Simulation summary

Co2Ni9O12 (space group C2/m) was studied in r2SCAN+U, where its density equals 6.55 g/cm³ and its energy above competing phases equals 57 meV/atom. Cs7SbTe2 (space group Cmc21) was studied in r2SCAN+rVV10, where its density equals 3.95 g/cm³, its energy above competing phases equals 99 meV/atom and its cohesive energy equals 2.21 eV/atom. zirconium diarsenide (space group Pnma) was studied in GGA-PBEsol, where its density equals 7.17 g/cm³, its energy above competing phases equals -110 meV/atom and its states at Fermi level equals 0.12 per eV per atom. W3Sc2Li2TeO16 (space group P2) was studied in r2SCAN meta-GGA, where its density equals 6.34 g/cm³, its energy above competing phases equals 14 meV/atom and its cohesive energy equals 5.93 eV/atom. BeGeSi2As2 (space group Cmc21) was studied in r2SCAN meta-GGA, where its density equals 4.03 g/cm³, its energy above competing phases equals 30 meV/atom and its cohesive energy equals 3.95 eV/atom. Sr2TiGeO6 (space group Fm-3m) was studied in r2SCAN meta-GGA, where its density equals 5.69 g/cm³ and its cohesive energy equals 5.90 eV/atom. Zn2P3N6 (space group I-43m) was studied in r2SCAN meta-GGA, where its density equals 3.97 g/cm³, its energy above competing phases equals 56 meV/atom and its cohesive energy equals 4.29 eV/atom. Within r2SCAN meta-GGA, Sr2InTaO6 (space group P21/c) is found to have a density of 7.01 g/cm³, an energy above competing phases of -42 meV/atom and a cohesive energy of 6.08 eV/atom. K12Mg11AlTe12SCl11 (space group P1) was studied in r2SCAN+rVV10, where its density equals 3.15 g/cm³, its energy above competing phases equals 27 meV/atom and its cohesive energy equals 3.31 eV/atom. ScInSe2 (space group P63/mmc) was studied in r2SCAN+rVV10, where its density equals 5.30 g/cm³, its energy above competing phases equals 32 meV/atom and its cohesive energy equals 4.43 eV/atom. Within r2SCAN+rVV10, Sm5Sr16K3As2S22 (space group C2/m) is found to have a density of 4.02 g/cm³ and an energy above competing phases of 28 meV/atom. Pd8Zn7BaF48 (space group P-1) was studied in r2SCAN0, where its density equals 4.86 g/cm³ and its energy above competing phases equals 31 meV/atom. Experiment gives LiGeSe2 (triclinic) a density of 4.255 g/cm³ (calculated from lattice parameters, X-ray). LiGeSe2 (space group C2/m) was studied in r2SCAN meta-GGA, where its density equals 3.94 g/cm³, its energy above competing phases equals 38 meV/atom and its cohesive energy equals 3.33 eV/atom. Within r2SCAN meta-GGA, RhZrAs (space group Pnma) is found to have a density of 9.02 g/cm³, an energy above competing phases of -122 meV/atom, a cohesive energy of 5.83 eV/atom and a states at Fermi level of 0.07 per eV per atom. Experimentally, Mg2V2O7 (triclinic, P-1) has a density of 3.26 g/cm³ (calculated from unit cell, X-ray). Within r2SCAN meta-GGA, magnesium pyrovanadate (space group P21/c) is found to have a density of 3.29 g/cm³, an energy above competing phases of 24 meV/atom and a cohesive energy of 5.73 eV/atom. IrLaCs3O6 (space group R-3c) was studied in GGA-PBEsol, where its density equals 6.19 g/cm³ and its energy above competing phases equals 12 meV/atom. CdGe2I2Br4 (space group P-3m1) was studied in r2SCAN+D4, where its density equals 4.84 g/cm³ and its energy above competing phases equals 15 meV/atom. Within r2SCAN meta-GGA, Ga5Bi3O12 (space group P1) is found to have a density of 7.38 g/cm³, an energy above competing phases of 12 meV/atom and a cohesive energy of 4.55 eV/atom. SnPbBe22Cu20Ni4 (space group P4mm) was studied in r2SCAN meta-GGA, where its density equals 6.75 g/cm³, its energy above competing phases equals 28 meV/atom and its states at Fermi level equals 0.28 per eV per atom. Within r2SCAN meta-GGA, Yb2LuTaO6 (space group P21/c) is found to have a density of 10.38 g/cm³, an energy above competing phases of 48 meV/atom and a cohesive energy of 6.79 eV/atom. Within r2SCAN+rVV10, CsZr4N5 (space group R-3m) is found to have a density of 6.72 g/cm³, an energy above competing phases of 19 meV/atom, a cohesive energy of 6.57 eV/atom and a states at Fermi level of 0.04 per eV per atom. AlPt4Mn3 (space group I4/mmm) was studied in r2SCAN meta-GGA, where its density equals 13.77 g/cm³, its energy above competing phases equals 20 meV/atom, its cohesive energy equals 5.33 eV/atom and its states at Fermi level equals 0.25 per eV per atom. Within r2SCAN0, HfIn7Sc7SrF48 (space group P1) is found to have a density of 3.70 g/cm³ and an energy above competing phases of 27 meV/atom. Hf4C3O (space group Pm-3m) was studied in GGA-PBEsol, where its density equals 13.25 g/cm³, its energy above competing phases equals 46 meV/atom and its states at Fermi level equals 0.22 per eV per atom.